DFT results

formula & symmetry & system & functional & remark & net spin moment [Bohr magnetons per atom] & experimental value \\
\hline
cubic Mn$_{3}$Ga & Fm$\bar{3}$m & magnetic moments reversed on every other (110) plane & PBEsol & - & 0.00 & Mn3Ga (cubic D0_3, Fm-3m): saturation moment per atom = 0.133 μB (film, 300 K, on V-buffered MgO, possible atomic disorder) \\
Fe6 Nb1 Si6 & P6/mmm & using the NbFe$_{6}$Ge$_{6}$ cell parameters & vdW-DF-cx & - & 0.60 & - \\
Co1 Rh1 & R$\bar{3}$m & - & PBEsol & - & 0.89 & - \\
Cu2 N1 Ni2 & P4/mmm & +1.6% uniaxial deformation along [110] & r²SCAN+rVV10 & - & 0.14 & - \\
Co1 F6 Ti1 & Fm$\bar{3}$m & -3% equibiaxial strain in (001) & HSE06 & not the ground state & 0.38 & - \\
As2 P1 V2 & C2/m & - & PBE & - & 0.00 & - \\
Co1 O2 Zn1 & P3m1 & - & TPSS & not the ground state & 0.75 & - \\
KLaCr2O6 & P4/mmm & at 8 GPa & LDA & - & 0.40 & - \\